crystal, space group, theory, result
Sc2NiAl4Si2, "I4/mmm, no. 139", DFT-r2SCAN, average Bader charge of Sc 1.45 e; average Bader charge of Ni -4.30 e; average Bader charge of Al 1.60 e; average Bader charge of Si -2.51 e
CsRb2V3F12, "P-1, no. 2", r²SCAN+U, electron occupation of the 5p subshell per cesium atom 5.9; barycentre of the filled part of the Cs 5p band referenced to the valence band edge Ev -6.98 eV; electron occupation of the 4p subshell per rubidium atom 6.0; barycentre of the filled part of the Rb 4p band referenced to the valence band edge Ev -10.14 eV; electron occupation of the 3d subshell per vanadium atom 2.9; barycentre of the filled part of the V 3d band referenced to the valence band edge Ev -2.47 eV